{"formula": "antimonselite (Sb2Se3)", "case": "Ge_Se defect, 4c Wyckoff site, 3 Sb neighbors at an average of 2.87 Å, chemical potentials referenced to the elemental phases (Δμ_i = 0)", "xc": "HSE06 hybrid DFT", "remark": "not checked against measurements", "midgap formation energy [eV]": 1.52, "thermodynamically stable charge state at E_F = E_VBM + E_g/2 [e]": 0.00, "charge-state +4 formation energy (E_F at the VB maximum) [eV]": -0.88, "charge-state +2 formation energy (E_F at the VB maximum) [eV]": 0.20, "charge-state 0 formation energy (E_F at the VB maximum) [eV]": 1.52, "charge-state -2 formation energy (E_F at the VB maximum) [eV]": 3.60}
{"formula": "a-InGaO (In:Ga = 2:1)", "case": "Ga atom (with a share of the trapped electrons; neighbours O at 1.85, 1.87 and 1.92 Å; nearest metal In at 2.68 Å; 1.71 Å from the defect) at an O vacancy (charge 0; the missing O was bonded to 2 In and 2 Ga; nearest metals In at 1.7 Å, Ga at 1.7 Å, In at 2.1 Å, Ga at 2.9 Å and Ga at 3.6 Å)", "xc": "HSE06 ΔSCF on r2SCAN geometries", "remark": "not checked against measurements; a learned potential made the glass; includes a lasting rearrangement of the glass", "Ga 2p chemical shift in binding energy, referenced to the average of all Ga sites in the defect-free film [eV]": -0.34}